First-principles data

| compound | symmetry | case | functional | remark | result |
|---|---|---|---|---|---|
| NaPVO4 | I-4 | - | DFT (PBEsol) | - | atomic volume 14 Å^3/atom |
| Rh2CuPb | Fm-3m | - | DFT (LDA) | - | electronic density of states near the Fermi level (within about 0.2 eV) 0.407 states/eV per atom; average Fermi velocity 5.048 10⁵ m/s |
| Cu3CdZn2S6 | P3m1 | - | hybrid DFT (HSE06) | doubtful: it includes the strain energy of another functional's geometry | formation energy -0.4 eV/atom |
| WO2Cl2 | Cmcm | - | rVV10 | - | min. optical phonon freq. at Γ (imag. as negative) 25.31 cm⁻¹ |
| AgBSe2 | C2/m | - | TM | doubtful: it includes the strain energy of another functional's geometry | formation energy 0.0 eV/atom |
| Mo2InGaO8 | Imm2 | - | DFT (PBEsol) | - | atomic volume 11 Å^3/atom |
| Mg2HgZn2Te5 | R3m | sheared by +4.5% between the [0001] and [11-20] axes | hybrid DFT (HSE06) | - | average nearest-neighbor distance ⟨d_NN⟩ 2.725 Å; shortest Te–neighbor distance in the first coordination shell 2.665 Å; first-shell Te bond distance (max.) 2.821 Å |
| SrMg4S5 | C2/m | - | DFT (r2SCAN) | - | average distance from S to its 6 nearest neighbors 2.700 Å |
| YAlN2 | P2/m | - | evGW@r2SCAN | - | calculated E_gap 1.7 eV |
| Ag2CdGeS2Te2 | Fmm2 | - | DFT (PBEsol) | - | min. optical phonon freq. at Γ (imag. as negative) 18.38 cm⁻¹ |
| L11 CuNi | R-3m | - | r2SCAN+rVV10 | doubtful | electronic density of states near the Fermi level (within about 0.4 eV) 0.941 states/eV per atom; spin polarisation in the vicinity of the Fermi level -40.94 %; largest single-site spin moment (m_max) 0.332 Bohr magnetons |
| NbWMo2 | P4/mmm | - | DFT (PBEsol) | - | ⟨ρλ⟩ (orientational average) 7.403 10⁻¹⁶ Ω m²; product of resistivity and electron mean free path in the ab plane 7.360 10⁻¹⁶ Ω m²; ρ_0 × λ (∥ c) 7.491 10⁻¹⁶ Ω m²; Poisson's ratio (Voigt–Reuss–Hill average) 0.306; speed of sound (longitudinal, polycrystalline) 5.901 km/s; aggregate shear-wave velocity V_S 3.121 km/s |
| Sr2SnSe3 | P-3m1 | - | AM05 | - | calculated direct gap E_g,dir 1.299 eV |
| La2Te2S | R-3m | - | r2SCAN+D3(BJ) | - | formation energy -1.9 eV/atom |
| ScRhCuMg | F-43m | - | OFR2 | - | electronic density of states near the Fermi level (within about 0.2 eV) 0.622 states/eV per atom; average Fermi velocity 4.940 10⁵ m/s |
| In3GaAs4 | Amm2 | - | DFT (r2SCAN) | without LO-TO splitting | top zone-centre optical mode 230 cm⁻¹ |